Task: estimate the DFT-r2SCAN result for the (112) surface of Fe3Ni4 in I4/mmm.
Answer: surface energy 2.33 J/m2